Relaxed structures from a DFT study of the gas-phase oxidative addition CuCp + HI → CuHCpI

They can include metastable forms and fragments. Learned potentials proposed many of the starting structures.

A free molecule (5 C, 1 Cu, 6 H and 1 I atoms, triplet), relaxed in ωB97X-D3(BJ):
13
pbc="F F F"
Cu 1.398 -0.159 0.726
C -0.546 -0.783 -1.086
H -0.448 -1.625 -1.772
C -1.424 -0.675 -0.027
H -2.15 -1.424 0.289
C -1.172 0.564 0.632
H -1.693 0.94 1.515
C -0.09 1.248 -0.052
H 0.255 2.26 0.154
C 0.304 0.429 -1.112
H 1.033 0.674 -1.886
H 2.449 0.904 1.141
I 2.084 -2.353 1.476

The reactants' complex (5 C, 1 Cu, 6 H and 1 I atoms, singlet), relaxed in ωB97X-D3(BJ):
13
pbc="F F F"
Cu -0.834 0.576 0.213
C -0.077 -1.258 -0.756
H -0.655 -1.89 -1.431
C 0.011 -1.403 0.66
H -0.48 -2.172 1.257
C 0.906 -0.403 1.152
H 1.21 -0.272 2.191
C 1.362 0.364 0.041
H 2.077 1.187 0.081
C 0.751 -0.161 -1.138
H 0.923 0.188 -2.157
I -2.726 2.091 0.537
H -2.468 3.154 -0.65
